rev-vdW-DF2 predicts that a neutral Pb vacancy in PbZnS2 (space group P63mc) (32-atom cell) has a mean outward shift of the defect site's first shell of neighbours of -0.217 Å and a largest shift of a host atom of 0.223 Å.
PBEsol gives a neutral oxygen-site vacancy in cubic Co$_3$O$_4$ (28 atoms/cell) (remark: not the ground state) a mean outward shift of the defect site's first shell of neighbours of -0.081 Å and a largest shift of a host atom of 0.128 Å.
r²SCAN predicts that a neutral tin antisite on the germanium site (site 2 of 5) in SnGe$_5$ (space group No. 156) (24 atoms/cell) has a mean outward shift of the defect site's first shell of neighbours of 0.112 Å and a largest shift of a host atom of 0.133 Å.
PBEsol predicts that a neutral arsenic antisite on the aluminum site (site 2 of 5) in Ga$_3$Al$_5$As$_4$Sb$_4$ (space group No. 156) (48 atoms/cell) has a mean outward shift of the defect site's first shell of neighbours of 0.106 Å and a largest shift of a host atom of 0.188 Å.
PBE predicts that a neutral tellurium-site vacancy in Cr$_2$SeTe (space group No. 164) (32 atoms/cell) has a mean outward shift of the defect site's first shell of neighbours of 0.062 Å and a largest shift of a host atom of 0.160 Å.
PBEsol predicts that a neutral antimony-site vacancy (next to 3 Al and 1 Ga) in GaAl$_5$As$_4$Sb$_2$ (space group No. 1) (24 atoms/cell) has a mean outward shift of the defect site's first shell of neighbours of -0.244 Å and a largest shift of a host atom of 0.592 Å.
r2SCAN+rVV10 predicts that a neutral molybdenum-site vacancy (next to 1 Se and 5 Te) in MoSeTe (space group No. 8) (24 atoms/cell) has a mean outward shift of the defect site's first shell of neighbours of -0.068 Å and a largest shift of a host atom of 0.389 Å.
PBEsol gives a neutral nickel-site vacancy (site 1 of 2) in Ti$_2$CoNi$_3$Si$_6$ (space group No. 38) (24 atoms/cell) a mean outward shift of the defect site's first shell of neighbours of -0.070 Å and a largest shift of a host atom of 0.314 Å.
PBE predicts that a neutral oxygen-site vacancy (site 1 of 5) in MgLa$_2$GeO$_6$ (space group No. 25) (30 atoms/cell) has a mean outward shift of the defect site's first shell of neighbours of -0.530 Å and a largest shift of a host atom of 0.691 Å.
PBEsol predicts that a neutral copper-site vacancy in CuRh$_2$S$_4$ (space group No. 141) (28 atoms/cell) has a mean outward shift of the defect site's first shell of neighbours of -0.025 Å and a largest shift of a host atom of 0.041 Å.
rev-vdW-DF2 predicts that a neutral W vacancy (next to 6 S) in W2S3Se (space group P3m1) (24-atom cell) has a mean outward shift of the defect site's first shell of neighbours of 0.019 Å and a largest shift of a host atom of 0.086 Å.
rev-vdW-DF2 predicts that a neutral Te vacancy in 2H-WTe2 (space group P63/mmc) (24-atom cell) has a mean outward shift of the defect site's first shell of neighbours of -0.194 Å and a largest shift of a host atom of 0.241 Å.
PBEsol predicts that a neutral Cd vacancy (next to 1 S and 3 Se) in Cd2SSe (space group P3m1) (32-atom cell) has a mean outward shift of the defect site's first shell of neighbours of -0.196 Å and a largest shift of a host atom of 0.204 Å.
PBE predicts that a neutral aluminum-site vacancy (site 1 of 3) in GaAlN$_2$ (space group No. 8) (36 atoms/cell) has a mean outward shift of the defect site's first shell of neighbours of 0.234 Å and a largest shift of a host atom of 0.242 Å.
r²SCAN predicts that a neutral silicon-site vacancy (site 3 of 5) in W$_4$GeSi$_7$ (space group No. 38) (24 atoms/cell) has a mean outward shift of the defect site's first shell of neighbours of -0.027 Å and a largest shift of a host atom of 0.141 Å.
r²SCAN predicts that a neutral niobium-site vacancy in 211 MAX phase Nb$_2$AlC (32 atoms/cell) has a mean outward shift of the defect site's first shell of neighbours of 0.005 Å and a largest shift of a host atom of 0.079 Å.
PBE gives a neutral silicon antisite on the tin site in Si$_3$Ge$_2$Sn (space group No. 44) (30 atoms/cell) a mean outward shift of the defect site's first shell of neighbours of -0.175 Å and a largest shift of a host atom of 0.177 Å.
PBEsol predicts that a neutral hafnium antisite on the platinum site in HfPtSi$_2$ (space group No. 31) (32 atoms/cell) has a mean outward shift of the defect site's first shell of neighbours of 0.076 Å and a largest shift of a host atom of 1.001 Å.
PBEsol gives a neutral Rh vacancy (next to 2 As, 4 Ga and 8 Rh) in Rh5Ga2As (space group Pbam) (32-atom cell) a mean outward shift of the defect site's first shell of neighbours of -0.030 Å and a largest shift of a host atom of 0.105 Å.
PBEsol gives a neutral Al-site vacancy (V(Al)) (next to 11 Al, 2 Cu, 1 Pt and 1 Ru) in RuPtCu2Al8 (space group No. 21) (36-atom cell) a mean outward shift of the defect site's first shell of neighbours of -0.020 Å and a largest shift of a host atom of 0.261 Å.
r²SCAN predicts that a neutral Hf-on-Zr antisite in HfZrO4 (space group P-4m2) (48-atom cell) has a mean outward shift of the defect site's first shell of neighbours of -0.022 Å and a largest shift of a host atom of 0.022 Å.
PBE predicts that a neutral zirconium antisite on the osmium site in B2 OsZr (32 atoms/cell) has a mean outward shift of the defect site's first shell of neighbours of 0.054 Å and a largest shift of a host atom of 0.054 Å.
PBEsol gives a neutral Na-on-Ta antisite in Na2TaNbO6 (space group R-3) (40-atom cell) a mean outward shift of the defect site's first shell of neighbours of 0.152 Å and a largest shift of a host atom of 0.343 Å.
PBEsol gives a neutral V vacancy (next to 4 C and 2 N) in V4C3N (space group Pm-3m) (32-atom cell) a mean outward shift of the defect site's first shell of neighbours of -0.016 Å and a largest shift of a host atom of 0.089 Å.